adsorbate layer of (CH3)3CN on NbSi2(10-12) with Si termination, 1.53 nm² of surface per periodic cell by optB88-vdW//rev-vdW-DF2 (remark: not checked against measurements; the surface itself rearranges; at best metastable in rev-vdW-DF2; may be far too high, as forms that rebuild the surface were set aside) -> coverage-dependent average formation energy per adsorbate, θ = 5.2 nm⁻², relative to CH4, NH3 and H2 in the gas phase 3.46 eV
the 180° domain wall on (31-40) in wurtzite AlN, an IDB* with a kink every 3½ cells, whose step moves those kinks, at -2% biaxial strain across the polar axis by LDA on r2SCAN+rVV10 geometries (remark: not checked against measurements) -> areal energy density of the domain wall 327.4 mJ/m², Ea for one-step motion of the whole domain wall, per unit area 177.3 mJ/m²
V_O+2H complex in a-Ga2O3, average over sites by HSE06 + transition-state theory with r2SCAN prefactors (remark: a learned potential made the glass; not checked against measurements) -> common logarithm of the lowest-barrier rate per second for one of two metal-bound H moving to form a hydroxyl, the other H staying on metal, q = 0, 100 °C -4.2, common logarithm of the lowest-barrier rate per second for one of two metal-bound H moving to form a hydroxyl, the other H staying on metal, q = 0, 250 °C 0.8, common logarithm of the lowest-barrier rate per second for one of two metal-bound H moving to form a hydroxyl, the other H staying on metal, q = 0, 400 °C 3.6
gaseous PEt3⁺, doublet, cation of: triethylphosphine by ωB97X-D3(BJ) -> centre-to-ligand P–C distance 1.798 Å, smallest C–P–C bond angle 112 °, maximum bond angle θ(C-P-C) 113 °
amorphous In-Zn-O with In:Zn = 1:1, interstitial H (charge 0; as H on metal; nearest metals Zn at 1.7 Å, Zn at 1.9 Å, Zn at 2.5 Å, Zn at 3.1 Å and Zn at 3.1 Å) by HSE06 on r2SCAN geometries (remark: not checked against measurements; a learned potential made the glass; the structure isn't a minimum in HSE06; this form is never the stable one in HSE06) -> In, Ga and H hyperfine-induced ESR width (SD of the full spectrum about its centre) 16.9 mT, rms width of the whole ESR spectrum from In, Ga and H hyperfine coupling with the dominant nucleus omitted 5.2 mT, spin participation number divided by the number of atoms in the cell (N ≈ 160) 0.040
gas-phase dissociation Ni(iPr-amd)⁺ → Ni + iPr-amd⁺ (rearranged), iPr-amd: N,N'-diisopropylacetamidinato by ωB97M-V//ωB97X-D3(BJ) (remark: not checked against measurements) -> dissociation energy at 0 K 2.52 eV
CH3O adsorbed on Si-terminated IrSi(011) (axes b < a < c) by rev-vdW-DF2 (remark: this method missed its lab check) -> E_form (ref. CH4(g), H2O(g), H2(g)) -0.21 eV
Pca2_1 HfO2 (101) slab in vacuum (8 cation layers), polar axis [001], coverage of 4 H2O per 36 Å² on each face, with 1 H⁺ per 36 Å² shifted from the positive face to the negative face by r2SCAN on r2SCAN+rVV10 geometries (remark: not checked against measurements; some molecules are loosely bound and turn easily; sensitive to the arrangement of H) -> E_vac at the face with positive polarisation charge referenced to E_vac at the face with negative polarisation charge 1.60 eV
gaseous RuCpCl(CO)2, name: dicarbonylchloro(cyclopentadienyl)ruthenium by ωB97X-D3(BJ) -> Hirshfeld charge on Ru 0.33 e, net Hirshfeld charge on the C₅H₅ ligand 0.07 e, Hirshfeld charge on Cl -0.37 e, Hirshfeld charge per carbonyl ligand -0.01 e
freestanding Hf0.5Zr0.5O2 membrane with (-111) faces and 6 cation layers, derived from the monoclinic P21/c polymorph, Hf and Zr in alternate planes, bare, doped with 1 Ti for Hf per 44 Å² cell, dopants in the outermost cation layer by LDA on r2SCAN+rVV10 geometries (remark: the same calculation in r2SCAN+rVV10 missed its lab check) -> segregation energy relative to the slab center (negative = favorable) -0.234 eV per Ti
one Sn atom on free-standing monolayer 1T-SnS2 with one S vacancy in the upper face by rev-vdW-DF2 on r2SCAN+rVV10 geometries (remark: the same calculation in r2SCAN+rVV10 missed its lab check) -> ETS (through-sheet penetration, free atom = 0) -1.17 eV, transition-state energy for passing through the sheet, relative to an adatom on the pristine sheet 1.57 eV
gas-phase ion-pair formation e⁻ + mmp → CH3OCH2C(O)CH3⁺ + CH3⁻ + e⁻, parent molecule: 1-methoxy-2-methyl-2-propoxyl radical by ωB97M-V//ωB97X-D3(BJ) (remark: not checked against measurements) -> Eth (thermochemical, 0 K) 9.13 eV
wurtzite Al0.75Sc0.25N doped with 16.7% In on the cation sites, 0 GPa, Al28Sc12In8N48 quasirandom supercell, single configuration by PBEsol -> c-axis longitudinal speed of sound under open-circuit conditions 7.95 km/s
Ir [Fm-3m], freestanding 1.09-nm-thick (110)-oriented thin film, slab of 8 atomic layers, ordered O adlayer (9.5 atoms/nm²) on the top surface by PBEsol + non-self-consistent spin-orbit coupling on rescaled r2SCAN geometries -> Fermi-level DOS normalized per conductor atom 1.30 states/(eV atom)
AlMe2Cl adsorbed on bare β-Si3N4(0001), associative (non-dissociative) adsorption at 0.67 nm⁻² by RPA@PBEsol//r2SCAN+rVV10 (remark: not checked against measurements; counts from the monomer, though the vapour can be largely dimers; the surface is metastable, as it has a lower form; at best metastable, as a reacted form is lower in r2SCAN+rVV10) -> adsorption energy, negative when adsorption is favourable -3.87 eV
hydroxylated m-ZrO2(001) (7.5 bridging OH nm⁻²), etch step *Zr + *OH + HF(g) → *Zr-F + H2O(g) (HF turning OH into H2O), simulation cell with a 1.07 nm² cross-section parallel to the surface by RPBE//r2SCAN+rVV10 (remark: not checked against measurements; a better way to the gas may need less) -> effective activation energy Ea,eff (largest uphill climb from any state to a later one, desorption included) 0.16 eV